{"formula": "inverse Heusler CoMn2Sb", "case": "neutral antimony vacancy defect, 32-atom supercell", "xc": "DFT (PBEsol)", "remark": "doubtful", "density of states within about 0.4 eV of the Fermi level [states/eV per atom]": 0.731, "spin polarisation near the Fermi level [%]": 24.37, "net spin moment of the cell [μB]": 22.41, "largest spin moment on one atom [μB]": 3.394}
{"formula": "intermetallic YTi2Co3", "sg": "P4/mmm", "xc": "AM05", "density of states within about 0.4 eV of the Fermi level [states/eV per atom]": 0.862}
{"formula": "Sc8ZrN6 (scandium zirconium nitride)", "sg": "R-3", "xc": "DFT (PBEsol)", "density of states within about 0.4 eV of the Fermi level [states/eV per atom]": 0.359, "shear modulus (Hill average) [GPa]": 78.98, "Young's modulus (Hill average) [GPa]": 197.8, "elastic constant C11 [GPa]": 314.2, "elastic constant C12 [GPa]": 77.17, "elastic constant C13 [GPa]": 50.19}
{"formula": "ordered Ti5Ge1.5Si1.5", "sg": "P-62m", "xc": "DFT (PBEsol)", "density of states within about 0.4 eV of the Fermi level [states/eV per atom]": 0.718}
{"formula": "intermetallic MgTaIr2", "sg": "P4/mmm", "case": "neutral tantalum vacancy defect, 32-atom supercell", "xc": "SCAN", "density of states within about 0.4 eV of the Fermi level [states/eV per atom]": 0.386}
{"formula": "intermetallic NbPtCu4", "sg": "F-43m", "xc": "r2SCAN+rVV10", "remark": "doubtful: the average over energy may be far from the value at the Fermi level itself, and can even change the other way", "density of states within about 0.4 eV of the Fermi level [states/eV per atom]": 0.464}
{"formula": "Zr3Zn3N (zirconium zinc nitride)", "sg": "Fd-3m", "case": "substitutional hafnium on the zirconium site, 1/12 substitution", "xc": "r2SCAN+SOC", "density of states within about 0.4 eV of the Fermi level [states/eV per atom]": 0.600}
{"formula": "Rb2NaRuF6 (rubidium sodium ruthenium fluoride)", "sg": "Fm-3m", "case": "neutral interstitial fluorine, 30-atom supercell", "xc": "r2SCAN meta-GGA", "density of states within about 0.4 eV of the Fermi level [states/eV per atom]": 0.154, "spin polarisation near the Fermi level [%]": -54.17, "net spin moment of the cell [μB]": 2, "largest spin moment on one atom [μB]": 0.711}
{"formula": "iridium monoboride", "sg": "Cmcm", "case": "substitutional manganese on the iridium site, 1/16 substitution", "xc": "HSE06 hybrid DFT", "density of states within about 0.4 eV of the Fermi level [states/eV per atom]": 0.109}
{"formula": "Be12Pd", "sg": "I4/mmm", "case": "neutral H interstitial, 52-atom cell", "xc": "r2SCAN+SOC", "density of states within about 0.4 eV of the Fermi level [states/eV per atom]": 0.144}
{"formula": "intermetallic FePt2Ni9", "sg": "P4/mmm", "case": "substitutional cobalt on the platinum site, 1/8 substitution", "xc": "r2SCAN+rVV10", "density of states within about 0.4 eV of the Fermi level [states/eV per atom]": 0.887, "spin polarisation near the Fermi level [%]": -65.48, "net spin moment of the cell [μB]": 44.46, "largest spin moment on one atom [μB]": 3.200}
{"formula": "merenskyite (palladium ditelluride)", "case": "substitutional germanium on the palladium site, 1/9 substitution", "xc": "HSE12s", "remark": "doubtful", "density of states within about 0.4 eV of the Fermi level [states/eV per atom]": 0.357}
{"formula": "intermetallic TiAuZnGa", "sg": "Pmmm", "xc": "BEEF-vdW", "density of states within about 0.4 eV of the Fermi level [states/eV per atom]": 0.621}
{"formula": "CuAl2Se4 (copper aluminum selenide)", "sg": "I-42m", "case": "substitutional sulfur on the selenium site, 1/20 substitution", "xc": "HSE06 hybrid DFT", "density of states within about 0.4 eV of the Fermi level [states/eV per atom]": 0.374}
{"formula": "intermetallic Ti2PdZn", "sg": "F-43m", "xc": "SOGGA", "density of states within about 0.4 eV of the Fermi level [states/eV per atom]": 0.896, "spin polarisation near the Fermi level [%]": 70.06, "largest spin moment on one atom [μB]": 1.014}
{"formula": "Al3PdIrNiZr3", "sg": "P-6", "xc": "r2SCAN meta-GGA", "density of states within about 0.4 eV of the Fermi level [states/eV per atom]": 0.426, "energy of mixing from Zr3Ir2PdAl3 and Zr3Ni2PdAl3 in the P-62m structure [meV/atom]": -6.911}
{"formula": "B2 CuPd", "case": "substitutional sodium on the copper site, 1/16 substitution", "xc": "HSE06 hybrid DFT", "remark": "doubtful: the average over energy may be far from the value at the Fermi level itself, and can even change the other way", "density of states within about 0.4 eV of the Fermi level [states/eV per atom]": 0.272}
{"formula": "Na2MnSnO4 (sodium manganese tin oxide)", "sg": "P2/m", "case": "neutral hydrogen interstitial, 32-atom supercell", "xc": "DFT-LDA", "density of states within about 0.4 eV of the Fermi level [states/eV per atom]": 0.083, "spin polarisation near the Fermi level [%]": 22.78, "net spin moment of the cell [μB]": 19.8, "largest spin moment on one atom [μB]": 4.742}
{"formula": "intermetallic Ti2NbSn", "sg": "Ama2", "case": "neutral tin-on-titanium antisite (site 2 of 2), 32-atom supercell", "xc": "mTASK", "density of states within about 0.4 eV of the Fermi level [states/eV per atom]": 0.993}
{"formula": "intermetallic PtCu2Al", "sg": "I-4m2", "case": "substitutional germanium on the aluminum site, 1/8 substitution", "xc": "DFT (PBEsol)", "density of states within about 0.4 eV of the Fermi level [states/eV per atom]": 0.342}
{"formula": "Zr4N3 (zirconium nitride)", "sg": "P-1", "xc": "HSE06 hybrid DFT", "density of states within about 0.4 eV of the Fermi level [states/eV per atom]": 0.306}
{"formula": "Ti3FeN (titanium iron nitride)", "sg": "Cmcm", "case": "substitutional sulfur on the nitrogen site, 1/6 substitution", "xc": "HSE12", "density of states within about 0.4 eV of the Fermi level [states/eV per atom]": 0.285}
{"formula": "intermetallic La5Ni2Al", "sg": "Fmmm", "case": "substitutional copper on the nickel site, 1/8 substitution", "xc": "mTASK", "density of states within about 0.4 eV of the Fermi level [states/eV per atom]": 0.818}
{"formula": "Bi2Te3-type In2Te3", "sg": "R-3m", "xc": "r2SCAN meta-GGA", "density of states within about 0.4 eV of the Fermi level [states/eV per atom]": 0.290}
{"formula": "intermetallic La2Pt3Sn", "sg": "P6_3/mmc", "case": "substitutional aluminum on the tin site, 1/6 substitution", "xc": "r2SCAN+SOC", "density of states within about 0.4 eV of the Fermi level [states/eV per atom]": 0.652}
{"formula": "1T-ZrTe2", "sg": "P-3m1", "case": "Lu substituting for Zr, 1 in 9", "xc": "DFT-LDA", "density of states within about 0.4 eV of the Fermi level [states/eV per atom]": 0.290}
{"formula": "La2Co2Si (lanthanum cobalt silicide)", "sg": "R-3m", "case": "neutral silicon vacancy defect, 35-atom supercell", "xc": "DFT (PBEsol)", "density of states within about 0.4 eV of the Fermi level [states/eV per atom]": 1.065}
{"formula": "intermetallic MgYIn", "sg": "P-62m", "case": "substitutional zinc on the magnesium site, 11.1% Zn-doped", "xc": "HSE06 hybrid DFT", "density of states within about 0.4 eV of the Fermi level [states/eV per atom]": 0.204}
{"formula": "VW2Si6 (vanadium tungsten silicide)", "sg": "I4/mmm", "case": "substitutional tantalum on the vanadium site, 1/4 substitution", "xc": "SCAN+rVV10", "density of states within about 0.4 eV of the Fermi level [states/eV per atom]": 0.230}
{"formula": "ordered W0.5Mo4.5Ge3", "sg": "C2", "case": "substitutional niobium on the molybdenum site (6-fold site), 1/18 substitution", "xc": "HSEsol", "density of states within about 0.4 eV of the Fermi level [states/eV per atom]": 0.450}
{"formula": "Zr3PdAl3Ge2", "sg": "P31m", "case": "Zn substituting for Ge, 1 in 6", "xc": "sX-LDA", "density of states within about 0.4 eV of the Fermi level [states/eV per atom]": 0.550}
{"formula": "Cu3Au-type Cu3Pt", "xc": "SOGGA11", "density of states within about 0.4 eV of the Fermi level [states/eV per atom]": 0.532}